1. trigonal MoNbN (space group P31m, trigonal): DFT (PBEsol) elastic constant C33 409.3 GPa, elastic constant C44 158.6 GPa, ν_H 0.306, longitudinal sound velocity v_l (polycrystalline) 7.250 km s⁻¹, aggregate shear-wave velocity V_S 3.833 km s⁻¹, elastic-constant Debye temperature T_D 548.4 K
2. orthorhombic AgYBaSTe2 (space group Cmcm, orthorhombic): DFT (PBEsol) crystal density 6.151 g cm⁻³, mean nearest-neighbour distance 2.766 Å, lattice parameter a 4.335 Å, b 14.59 Å, unit-cell parameter c 10.61 Å, mean nearest-neighbour (NN) distance of tellurium for a coordination number of 3 2.963 Å